Computed values

interface of fcc Rh and C2/m CuAl with Rh(111) ∥ CuAl(010), listed from the bottom up, matched at 11:1 surface cells, strained by up to 2.4%, each crystal's close-packed rows turned from the last one's by 5° | DFT-PBEsol (remark: the same calculation in r2SCAN missed its lab check; an idealized interface; a lower structure may exist) | work of adhesion between bottom Rh and top CuAl: 4.37 J m-2
InGaZnO4 (amorphous, low density, 5.24 g/cm³), In atom (bonded to 5 O; 2.74 Å from the defect) at interstitial H (charge -1; as a hydroxyl; nearest metals Ga at 2.5 Å, Ga at 2.7 Å, In at 2.7 Å, Ga at 3.3 Å and Zn at 3.3 Å) | HSE06 on r2SCAN geometries (remark: such values missed their lab check, which had only other elements; a learned potential made the glass; metals trap two of the electrons, and in HSE06 such forms are almost never as stable as charge +1; includes a lasting rearrangement of the glass) | ¹¹⁵In nuclear quadrupole coupling constant (C_Q): 196 MHz
monoclinic P21/c ZrO2 doped with 3.12% Ge on the cation sites, stress-free, one quasi-random Zr31GeO64 cell | r2SCAN+rVV10 | mass density: 5.820 g/cm^3 | effective IR-active phonon frequency: 349 cm⁻¹
the gas-phase silylation GaF3 + SiH4 → Ga(SiH3)F2 + HF | PBE0-D3(BJ)//ωB97X-D3(BJ) (remark: not checked against measurements) | ΔH_rxn at 298 K: 18.6 kJ mol⁻¹
interstitial O in a stack of monoclinic HfO2(010) between W(110) electrodes, 10.2 Å from the electrode's outer plane at interface 2, in the monoclinic HfO2, 9.4×10¹³ per cm² | DFT-r2SCAN (remark: one site in one model) | defect charge q for the Fermi level at that of the electrode: -2 e | electrons donated by the defect to the electrode (Bader): -0.52 | oxygen Bader charge: -1.31 e | shortest bond length of the O atom, to Hf: 2.04 Å
isolated neutral H–Ni diatomic system, lowest electronic state found, relative to the separate atoms | scalar-relativistic MP2 (remark: not checked against measurements; less sure, as one determinant describes the pair poorly) | pair potential V(r) at r = 1.1 Å: -0.695 eV | pair potential V(r) at r = 1.2 Å: -1.703 eV
4H-SiC [P63mc], Sn migration by the interstitial mechanism, path: the lowest for long-range travel within one plane, charge 0 | DFT-PBEsol (remark: depends on the cell's size; not checked against measurements) | activation barrier for hopping: 2.44 eV | ΔVm (> 0 if the migration barrier rises under compression): 0.3 Å3 | slope of migration energy vs. tensile biaxial strain in the (001) plane: 359 meV/% | smallest signed change in migration barrier per unit tensile strain over all orientations, uniaxial stress along [100]: 92 meV/% | maximum strain derivative of the migration barrier over orientations, uniaxial stress along [100] (tensile strain positive): 179 meV/%
α-cristobalite SiO2(101) surface with 4.9 single silanol groups per nm², Mo atom (in Cl2HMoO2; bonded to 2 O and 2 Cl, and to O of the surface) of the adsorbed product of the step O-MoOCl3* + H2O → O-MoOCl2(OH)* + HCl (earlier: MoOCl4 binds at O-H and loses Cl as HCl), coverage 0.61 per nm² | r2SCAN on r2SCAN+rVV10 geometries (remark: the product may have lower forms) | ground-state QTAIM charge of Mo: 2.64 e
Mo(110)/a-Al2O3/Mo(110) stack with 6.2 extra O atoms per nm², O atom (bonded to 2 Al at 1.70 to 1.85 Å and 1 Mg at 1.98 Å; bonded to the added Mg; 3.3 Å into the amorphous Al2O3 from the electrode's outer plane) at Mg on Al's site (2.5 Å into the amorphous Al2O3 from the electrode's outer plane) in a stack | PBEsol ΔSCF on r2SCAN geometries (remark: atoms' shifts narrowly missed their lab check; one small model of the interface; the stack has a lower, rebuilt form; the oxide's binding energies are probably too high) | O 1s core-level binding energy referenced to EF and calibrated against one experimental peak: 530.63 eV
an adlayer of AlF on Al-terminated γ-TiAl(110), 1.37 nm² cell | optB88-vdW//rev-vdW-DF2 (remark: not checked against measurements; at best metastable in rev-vdW-DF2) | ΔE_ads per adsorbate (mean, 11.7 nm^-2, negative = exothermic): -1.83 eV
niobium [Im-3m, cubic], substrate-free layer, 0.94 nm thick, parallel to the (110) plane, 4 atomic layers, 300 K, current along [001] | PBEsol on rescaled r2SCAN geometries (remark: not checked against measurements) | ballistic electrical conductance per unit transverse length: 20.3 G₀/nm | ballistic conductance per unit area: 1.69 ×10¹⁵ S/m² | ballistic conductance per area normalized to the bulk value: 0.856 | fraction of bulk conductivity at the same constant scattering time: 0.799
ruthenium [Fm-3m, cubic], beryllium replacing ruthenium at the intrinsic stacking fault on the (111) plane | r2SCAN (VASP) (remark: not checked against measurements) | segregation energy at the site closest to the fault plane (negative = bound): 0.114 eV | E_seg at the most stable site near the fault, negative for binding: -0.065 eV
reaction TiCp2* + H* → Ti(Cp)* + CpH* on Al-terminated Al3Ti(110) | harmonic transition-state theory on rev-vdW-DF2 (remark: this method missed its lab check on barriers; a lower path, on which other bonds change too, may exist; the barrier may be far too high, as the path may not begin at the reactant's lowest pose; the path may not begin at the reactant's pose; DFT didn't follow the whole path) | log10(k_rev/s⁻¹) at 300 °C, per site at unit coverages: 3.3
substitutional H at a top-layer Al site of the Al-terminated θ-CuAl2(001) surface, H sits at the side of the vacancy, whose formation is included | r2SCAN+rVV10 on rescaled rev-vdW-DF2 geometries (remark: the same calculation in rev-vdW-DF2 missed its lab check on pure metals; metastable, as the impurity lies lower away from the site) | substitution energy (H taken from gaseous ½ H2, Al returned to solid Al): 0.39 eV | segregation energy ΔE_seg referenced to a like site 4.7 Å beneath the surface (negative values favour this site): -1.04 eV
monoclinic zirconia [P2_1/c, monoclinic], C_{O} center, charge -1, spin 1/2, on the O site with 4 Zr at a mean 2.21 Å, about C1 symmetry, nucleus: Zr with 6 O at 2.10 to 2.25 Å and 1 C at 2.24 Å, 2.24 Å from the atom with the most spin | DFT-HSE06 (remark: this charge is never the stable one; the isotropic part is numerically unsure by about 3 MHz; the isotropic part lacks core polarization) | isotropic ⁹¹Zr HFCC: 11.8 MHz
Co-substituted m-phase ZrO2 (P21/c) with a Co cation fraction of 6.25% and a compensating O-vacancy fraction of 3.12%, stress-free, one quasi-random Zr30Co2O62 cell | DFT-r2SCAN (remark: not checked against measurements) | shortest axis of the pseudocubic unit cell: 5.162 Å | median of the three pseudocubic lattice parameters: 5.203 Å | longest pseudocubic lattice constant: 5.327 Å
nitrogen substituting for oxygen in amorphous indium gallium zinc oxide (In:Ga:Zn = 5:1:3), at an O site originally bonded to Ga at 1.79 Å, Zn at 1.88 Å, In at 2.10 Å | DD-PBE0 (remark: a learned potential made the glass; not checked against measurements, and a related check on crystals missed; a single hole may be bound too weakly; one site in one model) | (+/0) thermodynamic transition level below the conduction band edge: 0.32 eV | (0/-) thermodynamic transition level below the conduction band edge: 0.19 eV | (+/0) thermodynamic transition level above the valence band edge: 2.48 eV | (0/-) thermodynamic transition level above the valence band edge: 2.61 eV
isolated neutral Sc–Sc diatomic system, lowest electronic state found, spin-unrestricted | scalar-relativistic r2SCAN | ⟨S**2⟩ at r = 0.2 Å: 0.00 | ⟨S**2⟩ at r = 0.25 Å: 2.02 | ⟨S**2⟩ at r = 0.3 Å: 2.01 | ⟨S**2⟩ at r = 0.35 Å: 0.00 | ⟨S**2⟩ at r = 0.4 Å: 0.00 | ⟨S**2⟩ at r = 0.45 Å: 0.00
the reaction CHCO* → CHC* + O* on Ir(111) | optB88-vdW//rev-vdW-DF2 (remark: not checked against measurements) | reaction energy with each species adsorbed separately: 0.74 eV
HCl(ads) on clean Cu(111), coverage 1.14 per nm², intact | r2SCAN+rVV10 | shortest bond from adsorbate Cl to surface Cu: 2.87 Å | maximum change in Cl–H bond length upon adsorption: 0.015 Å
amorphous In-Zn-O with In:Zn = 1:3, Zn atom (bonded to 4 O; 3.82 Å from the defect) at an O vacancy (charge +2; the missing O was bonded to 1 In and 3 Zn; nearest metals In at 2.1 Å, Zn at 2.3 Å, Zn at 2.7 Å, Zn at 3.1 Å and Zn at 3.2 Å) | HSE06 on r2SCAN geometries (remark: such values missed their lab check; a learned potential made the glass) | electric quadrupole interaction constant C_Q(⁶⁷Zn): 16.7 MHz
HfO2/SiO2 on Si0.75Ge0.25(001) strained to Si, O atom (bonded to 3 Hf at 1.97 to 2.27 Å; 3.6 Å into the amorphous HfO2 from the SiO2/HfO2 interface nearest the channel's lower face) in a stack | HSE06 ΔSCF (remark: atoms' shifts narrowly missed their lab check; one small model of the interface; the alloy is an ordered stand-in; includes this model's interface dipole) | O 1s core-electron binding-energy shift ΔEb against the interior average of the amorphous SiO2 on the top face of the channel: -1.33 eV
MoOBr4 adsorbed on Si-terminated tetragonal MoSi2(112) | rev-vdW-DF2 (remark: this method missed its lab check on binding energies; the surface itself rearranges; some starts fell apart, so it may be short-lived) | adsorption free energy in the harmonic approximation at 200 °C and 10 Pa: -2.06 eV | adsorption free energy in the harmonic approximation at 300 °C and 10 Pa: -1.78 eV | adsorption free energy in the harmonic approximation at 400 °C and 10 Pa: -1.50 eV
gaseous MgH(NHMe), name: hydrido(methylamido)magnesium | ωB97M-V//ωB97X-D3(BJ) | energy of the optimised cation relative to the vertically ionised molecule: -0.27 eV